First-principles data

| compound | system | method | remark | result |
|---|---|---|---|---|
| bare tetragonal SrTiO3(001), SrO-ended | ordered monolayer of the thiol C6H6S (R-SH → RS* + H*, R = phenyl, H* on a surface anion), 4.95 molecules per nm², 3 per cell | rev-vdW-DF2 | protons moved, so the layer isn't quite the equation's product | mean number of bonds to the surface 2 per molecule; mean bond length from the molecule's S to the surface's Sr 3.10 Å |
| clean rutile SnO₂ (110) surface | ordered monolayer of the thiol C6H6S (R-SH → RS* + H*, R = phenyl, H* on a surface anion), 2.33 molecules per nm², 1 per cell | rev-vdW-DF2 | sensitive to the slab's thickness | mean number of bonds to the surface 1 per molecule; bond length from the molecule's S to the surface's Sn 2.52 Å |